{"compound": "tetragonal LaCoNiB2", "space_group": "No. 119", "method": "r²SCAN", "ΔHf [eV/atom]": -0.44}
{"compound": "tetragonal SrZn3In", "space_group": "No. 107", "method": "GGA-PBEsol", "N(E) within ~0.2 eV of EF [states/eV per atom]": 0.450}
{"compound": "tetragonal ordered Cd0.6Zn0.4Te", "space_group": "No. 119", "method": "GGA-PBEsol", "cell volume per atom [Å³ per atom]": 31.6}
{"compound": "orthorhombic CaCdCu4O6", "space_group": "No. 25", "method": "HISS", "cell volume per atom [Å³ per atom]": 11.9}
{"compound": "cubic Rh2ZnAl", "space_group": "No. 225", "system": "+1% uniaxial strain along [001]", "method": "MACE-MPA-0 (machine-learned potential)", "E_strained − E_unstrained [meV/atom]": 0.859, "stress along the uniaxial loading direction (positive for tension) [GPa]": 1.978}
{"compound": "tetragonal TaAlC2", "space_group": "No. 123", "method": "HSE", "bulk modulus [GPa]": 282}
{"compound": "monoclinic Ac2NSeI", "space_group": "No. 12", "method": "mBEEF", "hole effective mass mh* harmonically averaged over directions [mₑ]": 1.778}
{"compound": "tetragonal LaZn3Ga", "space_group": "No. 107", "method": "SCAN+rVV10", "cell volume per atom [Å³ per atom]": 18.9}
{"compound": "tetragonal TiRuAuSn", "space_group": "No. 119", "method": "PET-OMAD-S (machine-learned potential)", "isotropic shear modulus μ (Hill approximation) [GPa]": 50.50, "polycrystalline Young's modulus (Hill) [GPa]": 138.0, "elastic constant C11 [GPa]": 208.0, "elastic constant C12 [GPa]": 174.6, "elastic constant C13 [GPa]": 129.7, "elastic constant C33 [GPa]": 269.8}
{"compound": "monoclinic InGa2BSb3P", "space_group": "No. 8", "method": "SOGGA", "cell volume per atom [Å³ per atom]": 24.6}
{"compound": "rhombohedral Mo2Cr3Fe", "space_group": "No. 166", "method": "PET-OMat-S (machine-learned potential)", "isotropic shear modulus μ (Hill approximation) [GPa]": 69.36, "polycrystalline Young's modulus (Hill) [GPa]": 188.3, "elastic constant C11 [GPa]": 329.8, "elastic constant C12 [GPa]": 175.0, "elastic constant C13 [GPa]": 162.2, "elastic constant C33 [GPa]": 323.0}
{"compound": "orthorhombic Ga2AlBP4", "space_group": "No. 38", "system": "-1.5% uniaxial strain along [010]", "method": "MACE-MPA-0 (machine-learned potential)", "cell volume per atom [Å³ per atom]": 18.4}
{"compound": "tetragonal BeZn3Te4", "space_group": "No. 115", "method": "evGW@r2SCAN", "theoretical lowest direct band-gap energy E_dir [eV]": 3.121}
{"compound": "ZrS", "space_group": "P-62m", "observed": "ZrS (NaCl type, Fm-3m): band gap = 0 eV (a metal, no gap)", "method": "r²SCAN", "theoretical VBM–CBM gap [eV]": 0.00}
{"compound": "KAg2Cu3P2", "space_group": "R-3m", "method": "PET-OMAD-S (machine-learned potential)", "remark": "without LO-TO splitting", "highest optical phonon frequency at Γ [cm⁻¹]": 393}
{"compound": "rhombohedral ordered Ga0.25Al0.75N", "space_group": "No. 160", "system": "on the lattice of InAl3N4", "method": "r²SCAN", "lowest optical phonon frequency at Γ (imaginary shown as negative) [cm⁻¹]": 131.3, "average high-frequency dielectric constant": 4.735, "direction-averaged n(0)": 2.176, "birefringence Δn (ne − no)": 0.011}